Simulation summary

m-ZrO₂, (N(O) + Al(Zr)) complex, charge +3, spin 1/2, on the O site with 3 Zr at a mean 2.09 Å, about C1 symmetry, nucleus: O with 1 Al at 1.84 Å and 3 Zr at 2.21 to 2.28 Å, 2.63 Å from the atom with the most spin / r²SCAN on HSE06 geometries (remark: the sign means little, as η is near 1) / ¹⁷O quadrupole coupling constant 0.90 MHz
α-Al₂O₃, (Mg(Al) + Ga(Al)) complex, charge +1, spin 1, about C1 symmetry, nucleus: O with 3 Al at 1.83 to 1.92 Å and 1 Mg at 1.96 Å, 4.24 Å from the atom with the most spin / PBEsol on HSE06 geometries (remark: the sign means little, as η is near 1) / ¹⁷O quadrupole coupling constant 1.53 MHz
hexagonal La₂O₃, Co(La), charge +3, spin 5/2, about Cs symmetry, nucleus: O with 1 Co at 1.79 Å and 3 La at 2.65 to 3.21 Å, 1.79 Å from the atom with the most spin / r²SCAN on HSE06 geometries (remark: a lower, rearranged state exists) / ¹⁷O quadrupole coupling constant 1.42 MHz / site spin magnetisation (Voronoi-cell integration) 0.454 electrons
InGaZnO₄ (P2/m, monoclinic), Re(Ga), Ga and Zn ordered in rows, charge +2, spin 1, about Cs symmetry, nucleus: O with 1 Re at 1.81 Å and 2 Zn at 2.08 Å, 1.81 Å from the atom with the most spin / r²SCAN on HSE06 geometries / ¹⁷O quadrupole coupling constant 5.68 MHz / site spin magnetisation (Voronoi-cell integration) 0.112 electrons